## monoclinic Ba2 Rb3 S6 U1 [C2/m]
r2SCAN+rVV10 results
separation of the two highest valence bands in the VBM spin channel: 0.50 eV
splitting between the highest spin-up and highest spin-down valence states: 0.56 eV

## orthorhombic NiSO4 (nickel(II) sulfate) [Cmcm]
r2SCAN+U results
NN S–O separation: 1.46 Å
NN Ni–O separation: 2.01 Å